Q: What does r²SCAN give for Mg diffusing interstitially in TaN (tantalum nitride) (P6̄2m, no. 189)?
A: The QTAIM (Bader) net atomic charge of Mg at the saddle point is 1.54 e, the local magnetic moment on Mg in the transition state is 0 μB, the transition-state relaxation volume is 14.0 Å³, the d_min(Mg-N) at the TS is 2.03 Å and the d_min(Mg-Ta) at the TS is 2.30 Å.

Q: What does dielectric-dependent r²SCAN hybrid on r²SCAN geometries give for hydrogen interstitial at the extrinsic Frank partial in C (carbon) (Fd3̄m, no. 227) (Burgers vector 1/3⟨111⟩, line along ⟨110⟩, fault plane (111), core structure: 5/7 ring, with every atom fourfold, one defect per 10.1 Å of line) (remark: the same calculation in r2SCAN missed its lab check in Si)?
A: The dislocation binding energy of the defect with charge 0, positive if attractive is 4.04 eV.

Task: estimate the r²SCAN with half a core hole result for an O atom (neighbours Ga at 1.84 Å (which has 4 O), In at 2.10 Å (5 O), In at 2.11 Å (5 O)) in amorphous indium gallium oxide with an atomic In:Ga ratio of 2:1 (non-defective cell, melt-quench realization 8, spectrum broadened by 1 eV, photon energies calibrated using the experimental ZnO peak) (remark: not checked against measurements; a learned potential made the glass).
Answer: maximum cross section σ_max of the sole O K-edge absorption peak 1.11 Mb

Q: What does G0W0@ωB97X-D3(BJ)//ωB97X-D3(BJ) give for gaseous V(NMe2) (name: (dimethylamido)vanadium) (remark: not checked against measurements)?
A: The vertical ionization energy from occupied level 1 (counted from the HOMO, degenerate levels as one) is 6.5 eV, the vertical ionization energy from occupied level 2 (counted from the HOMO, degenerate levels as one) is 7.2 eV, the vertical ionization energy from occupied level 3 (counted from the HOMO, degenerate levels as one) is 7.6 eV, the vertical ionization energy from occupied level 4 (counted from the HOMO, degenerate levels as one) is 8.1 eV, the vertical ionization energy from occupied level 5 (counted from the HOMO, degenerate levels as one) is 11.0 eV and the vertical ionization energy from occupied level 6 (counted from the HOMO, degenerate levels as one) is 12.8 eV.

Task: estimate the DD-PBE0 on HSE06 geometries result for Ta at the Hf position paired with Sc at the Hf position (TaHf–ScHf) in monoclinic hafnia (P2₁/c, no. 14) (charge -1, spin 1/2, about C1 symmetry, nucleus: Hf with 7 O at 2.04 to 2.24 Å, 3.42 Å from the atom with the most spin) (remark: hardly checked against measurements for such a metal; the isotropic part lacks core polarization).
Answer: Hf-177 isotropic HFCC 20.6 MHz and axial part (A∥ − A_iso)/2 of the ¹⁷⁷Hf hyperfine tensor -0.38 MHz

Q: What does rev-vdW-DF2 give for SiCl₃F on Si/Ti-terminated Ti₅Si₃(0001) (remark: the program warned about an electronic state)?
A: The d_min(Si–Ti), adsorbate Si to surface Ti is 2.73 Å, the d_min(Cl–Ti), adsorbate Cl to surface Ti is 2.39 Å, the d_F–Si of the adsorbed species is 1.62 Å and the r_max(Si–Cl), adsorbate-internal bonds is 2.40 Å.

Q: What does r²SCAN with a full core hole give for an O atom (neighbours Ga at 1.79 Å (which has 4 O), Zn at 1.97 Å (4 O), In at 2.06 Å (5 O); 2.7 Å from the defect) at an O vacancy (charge +2; the missing O was bonded to 2 Ga and 1 Zn; nearest metals Zn at 2.6 Å, Ga at 2.9 Å, Ga at 3.0 Å, Zn at 3.1 Å and Zn at 3.2 Å) in amorphous In-Ga-Zn-O (In:Ga:Zn = 1:1:2) (broadened by 1 eV, energy scale aligned to the experimental peak of ZnO) (remark: not checked against measurements; a learned potential made the glass; includes a lasting rearrangement of the glass)?
A: The O K-edge XAS peak cross-section (1st of 3 peaks) is 1.02 Mb, the O K-edge absorption cross section at the 2nd of 3 peaks is 0.37 Mb and the σ_peak (O K-edge XAS, peak 3 of 3) is 0.45 Mb.

Task: estimate the harmonic transition-state theory on rev-vdW-DF2 result for the reaction Rh(CH2CHCHCH2)(Cp)* → Rh(CH2CHCCH2)(Cp)* + H* on Rh(211) precovered with 1.7 (Cp) per nm² (in-plane cell area 1.78 nm²) (remark: this method missed its lab check on clean surfaces' barriers; the layer rearranges into a higher form than its reference, and a lower one may exist; the search may have missed a lower arrangement of the layer; may be too fast, as any rise to the separated fragments isn't counted).
Answer: log₁₀ of the forward rate constant kf (s⁻¹) at 200 °C 7.3, log₁₀ of the forward rate constant kf (s⁻¹) at 300 °C 8.2, log₁₀ of the forward rate constant kf (s⁻¹) at 400 °C 8.8 and base-10 logarithm of the reaction probability per incident gas molecule at 300 °C, if not blocked by the layer 0.0

Task: estimate the HSE06 result for Ti at the Si position paired with P at the C position (TiSi–PC) in 4H-silicon carbide (4H polytype, charge 0, spin 1/2, on the quasi-cubic site of C and the quasi-cubic site of Si, about Cs symmetry, nucleus: Ti with 4 C at 1.97 to 2.40 Å, 1 P at 2.36 Å and 1 Si at 2.63 Å, part of the defect and with the most spin) (remark: transition-metal guests' couplings missed their lab check; not fully relaxed; the orbital term is left out, and may be large).
Answer: ⁴⁷Ti anisotropic hyperfine coupling b (A∥ = a + 2b) 11.4 MHz

Q: What does HSE06 give for H_i point defect near the interface of a-La₂O₃ on a-SiO₂ (host a-SiO₂, depth from interface 2: 3.5 Å, bonded neighbors: 1 O at q = +1, 1 Si at q = -1) (remark: one site in one model; not converged with the cell's size; its depth differs with its charge; this method missed its lab check)?
A: The spacing of the (q/q−1) and (q+1/q) charge transition levels, U_eff = ε(q/q−1) − ε(q+1/q), at q = 0 is -4.28 eV.

Task: estimate the HSE06 result for an added S atom (bonded to 1 H at 1.35 Å and 1 Si at 2.27 Å with an angle of 100°; 1.3 Å into the amorphous SiO2 from the interface at the Si face (0001) of 4H-SiC) at a Si dangling bond (backed by three C) with added SH (charge +1; spin moment 1 μB; 0.7 Å into the amorphous SiO2 from the interface at the Si face (0001) of 4H-SiC) in a stack of SiO2 on the polar faces of 4H-SiC (remark: one small model of the interface).
Answer: net charge on S from ground-state IAO population analysis 0.17 e

Task: estimate the DD-r²SCAN result for N at the O position paired with Ga at the Hf position (NO–GaHf) in HfZrO₄ (HZO) (Pc, no. 7) (chemically ordered alloy, most stable configuration at every charge state) (remark: not checked against measurements).
Answer: ΔV_rel (q = +2, EF = EV) 2.6 Å³, relaxation volume ΔV_rel of the +2 charge state, Fermi energy at the conduction band edge 6.9 Å³, slope of defect formation energy vs. (001) biaxial tensile strain, charge state +2, Fermi level at VBM -12 meV/% and formation energy strain slope, uniaxial tension ∥ [100], q = +2, EF − E_VBM = 0 -63 meV/%